Simulation summary

r2SCAN+rVV10 predicts that a short-circuited NiSi2(001)/ZrO2(001)/NiSi2(001) capacitor with a ferroelectric Pca2_1 film and Ni-terminated electrodes (8 cation planes thick, fluorite-type NiSi2 strained to fit the film, abrupt single-domain model, polarization counted from cubic fluorite, planes counted from the interface that the polarization points away from) (remark: not checked against measurements; the electrode is strained by up to 5.8%) has an out-of-plane polar cation–anion displacement in cation layer 2 of 0.31 Å, an out-of-plane polar cation–anion displacement in cation layer 3 of 0.32 Å, an out-of-plane polar cation–anion displacement in cation layer 4 of 0.32 Å, an out-of-plane polar cation–anion displacement in cation layer 5 of 0.32 Å, an out-of-plane polar cation–anion displacement in cation layer 6 of 0.33 Å and an out-of-plane polar cation–anion displacement in cation layer 7 of 0.36 Å.
harmonic transition-state theory on rev-vdW-DF2 gives the surface step Nb(CH3O)(ads) → Nb(ads) + CH3O(ads) on NbSi2(10-12) with Si termination (remark: this method missed its lab check on barriers; the surface itself rearranges; a much lower path may exist; an earlier saddle may be higher) a log10(k_1/s⁻¹), forward step, T = 200 °C of -1.5, a log10(k_1/s⁻¹), forward step, T = 300 °C of 0.7, a log10(k_1/s⁻¹), forward step, T = 400 °C of 2.3 and a log10 of the reverse reaction rate per site in s⁻¹ at unit coverages and 300 °C of 6.8.
RPBE//r2SCAN+rVV10 gives the reaction GeH4(g) + Cl* → GeH3* + HCl(g) (exchange with a surface group; the two bonds swap partners) at a surface Si atom on Cl-covered Si(001)-2×1 (2.36 nm² cell) (remark: not checked against measurements; includes a rearrangement after desorption) a desorption energy of the volatile product of -0.93 eV.
HSE gives the Sn_In-H complex near the amorphous Al2O3/bixbyite In2O3(001) interface (site in bixbyite In2O3, depth 0.9 Å, origin at interface 1) (remark: one site in one model; the passivant doesn't stay bonded at the defect; its depth differs with its charge; this method missed its lab check) an a_iso (1H, atom with the most spin, q = +1) of 1193.8 MHz.
B2GP-PLYP-D3(BJ)//ωB97X-D3(BJ) predicts that gaseous ZnEtBr (name: bromo(ethyl)zinc) (remark: not checked against measurements) has an AIE of 9.36 eV, an adiabatic electron affinity EA_ad of 0.27 eV and a vertical detachment energy of the anion of 1.27 eV.
rev-vdW-DF2 gives an adlayer of atomic C on Ru/Si-terminated CsCl-type RuSi(110) (0.97 nm² cell) (remark: the surface itself rearranges; lies above a mixture of thinner and denser layers in rev-vdW-DF2) a φ (coverage 6.2 nm⁻²) of 4.99 eV, a mean Bader charge per adsorbate at 6.2 per nm² of -1.78 e, a φ (coverage 8.2 nm⁻²) of 4.92 eV, a mean Bader charge per adsorbate at 8.2 per nm² of -1.72 e, a φ (coverage 10.3 nm⁻²) of 5.23 eV and a mean Bader charge per adsorbate at 10.3 per nm² of -1.81 e.
harmonic transition-state theory on RPBE//rev-vdW-DF2 predicts that the reaction Al(CH3)2Cl* + TiF4* → Al(CH3)2ClF* + TiF3* on Al-terminated Al3Ti(110) (remark: only an estimate, as no saddle converged) has a log10 of the reverse reaction rate per site in s⁻¹ at unit coverages and 300 °C of 1.1.
PW6B95-D3(BJ)//ωB97X-D3(BJ) predicts that the gas-phase protolysis NiCp2 + N2H4 → Ni(NH2NH)Cp + CpH (remark: the same calculation in ωB97M-V missed its lab check on activation energies) has a ΔH‡(298 K) relative to separated reactants on the triplet surface of 138.4 kJ mol⁻¹.
PBE0-D3(BJ)//ωB97X-D3(BJ) predicts that gaseous WBr (name: tungsten monobromide) (remark: not checked against measurements; includes a large, rough spin-orbit shift; a ground state's spin is unsure) has an adiabatic electron affinity EA_ad of 1.40 eV and a vertical detachment energy of the anion of 1.47 eV.
PBE0-D3(BJ)//ωB97X-D3(BJ) predicts that the gas-phase dissociative ionization e⁻ + WPhF5 → WF5⁺ + Ph + 2 e⁻ (remark: not checked against measurements) has a thermodynamic threshold energy at 0 K of 11.47 eV.
scalar-relativistic r2SCAN predicts that an isolated pair of neutral K and Hf atoms (lowest electronic state found) has an energy gap between the two lowest electronic configurations found at 0.9 Å of 0.26 eV, an energy gap between the two lowest electronic configurations found at 1 Å of 0.35 eV, an energy gap between the two lowest electronic configurations found at 1.1 Å of 0.38 eV, an energy gap between the two lowest electronic configurations found at 1.2 Å of 0.25 eV, an energy gap between the two lowest electronic configurations found at 1.3 Å of 0.27 eV and an energy gap between the two lowest electronic configurations found at 1.4 Å of 0.09 eV.
HSE06 on r2SCAN+rVV10 geometries predicts that tetragonal Hf0.25Zr0.75O2:Ce (P42/nmc, Ce at 6.25% of cations) (no applied stress, one SQS realization with cell contents Zr23Hf7Ce2O64) (remark: not checked against measurements) has a calculated bandgap (counting any defect levels) of 4.3 eV.
r2SCAN-D4//ωB97X-D3(BJ) predicts that gaseous Hf(MeCp)(NMe2) (name: (dimethylamido)(methylcyclopentadienyl)hafnium) (remark: not checked against measurements; a ground state's spin is unsure) has an ionization energy without geometry relaxation of 6.05 eV, an adiabatic ionization energy (rearranged cation) of 5.25 eV, a vertical electron affinity (VEA) of 0.31 eV and an adiabatic electron affinity EA_ad of 0.37 eV.
TASK on r2SCAN geometries gives the intrinsic stacking fault (ISF) on (111) in cubic aluminum antimonide (AlSb) in F-43m, no. 216 (image separation of 50 Å) (remark: not checked against measurements; a shift away from the gap comes only from the repetition) a calculated bandgap narrowing of 0.009 eV, a valence band maximum relative to that of the perfect crystal of 0.023 eV and a conduction band minimum relative to that of the pristine bulk of 0.014 eV.
r2SCAN+rVV10 gives the band of the rock of CH3 bonded to C (mixed with the C-C stretch of CH2 bonded to C and Si; C-C stretch of CH3 bonded to C; the lower in wavenumber of 2 such; one mode per cell) at the reacting site after the step N-H* + Si(nPr)Cl3 → N-Si(nPr)Cl2* + HCl on β-Si3N4(0001) (NH2: 6.0 nm⁻², NH: 6.0 nm⁻²) (cell covering 1.5 square nanometres) (remark: the product may have lower forms) a relative contribution of the named vibration to the band of 36 %.
transition-state theory on optB88-vdW//r2SCAN+rVV10 predicts that pentakis(dimethylamido)tantalum adsorbed on amorphous SiO2 with 4.1 OH/nm² (supercell area 1.45 nm², p_gas = 10 Pa) (remark: not checked against measurements; one patch of a glass that a learned potential made; the slab has a lower form) has a log10 of the fractional coverage of physisorbed or chemisorbed intact molecules in equilibrium with the gas at 250 °C, not counting reactions of -2.1.
RPBE//rev-vdW-DF2 predicts that the reaction Rh(chd)* → Rh(cyclo[CH2CHCHCHCHCH])* + H* on Rh(211) (chd: 1,3-cyclohexadiene) has a forward activation barrier from the adsorbed reactant of 0.42 eV.
RPBE on rescaled r2SCAN geometries predicts that a free-standing 0.73 nm thick (111) film of Mo in Im-3m (8 atomic layers, with 5.8 Cl atoms/nm² adsorbed in an ordered layer on the top face) (remark: not checked against measurements) has an E_ads per Cl atom (vs. ½ Cl2, negative = exothermic, ZPE excluded) of -2.79 eV.
LAK on r2SCAN geometries predicts that an O atom (bonded to 1 In, 1 Ga and 1 Zn; 3.27 Å from the defect) at interstitial H (charge +1; as a hydroxyl; nearest metals In at 2.4 Å, In at 2.7 Å, Zn at 2.8 Å, Ga at 2.8 Å and In at 2.9 Å) in amorphous InGaZnO4 (remark: such values missed their lab check; a learned potential made the glass; the sign means little, as η is near 1) has a ¹⁷O quadrupolar coupling constant C_Q of -3.36 MHz.
r2SCAN+rVV10 predicts that one aluminum atom on free-standing monolayer 1H-MoS2 with one molybdenum vacancy (remark: not checked against measurements; the atom falls into the opening, which then holds it; leaving the opening costs more) has a through-sheet diffusion barrier from where the atom lands of 0.00 eV.
r2SCAN+rVV10 predicts that the removal of one surface atom as YF3(g) on HF/hydroxylated Y2O3(111) (bixbyite, 4.1 HF per nm² adsorbed on a surface with 3.1 bridging OH per nm²) (simulation cell with a 1.94 nm² cross-section parallel to the surface) (remark: not checked against measurements; an upper bound) has an E_rem, lowest value among the sites found, any ligands sourced from the surface of 6.54 eV.
r2SCAN-D4/SMD//B3LYP-D4 with 12 explicit outer waters gives the complexation equilibrium [Fe(H2O)6]²⁺ + C2H6O7P2²⁻ ⇌ [Fe(C2H6O7P2)(H2O)4] + 2 H2O in water (ligand, in any protonation state: 1-hydroxyethane-1,1-diphosphonate) (remark: the same calculation in ωB97M-V/SMD missed its lab check; the method's mean absolute error on like measurements is 1.9 log units) a log stability constant (log₁₀ K) at 25 °C of 7.6.
rev-vdW-DF2 predicts that the reaction AlH(acac)* → Al(acac)* + H* on Co(0001) (acac: acetylacetonate) (remark: this method missed its lab check) has a forward activation barrier from the adsorbed reactant of 0.04 eV.
ωB97M-V/SMD//B3LYP-D4 gives the third intermediate in the aqueous cleavage of the Si-N bond of Si(OSiH3)2(OH)-NHSiH3 (a cluster model of silicon oxynitride) by water (3 further explicit waters, in pure water, associative path; at this point: adduct) a Si-N Wiberg bond order (bond to the leaving group) of 0.37, an intrinsic atomic orbital (IAO) charge on the Si center of 1.85 e and an IAO partial charge of the leaving nitrogen atom of -0.93 e.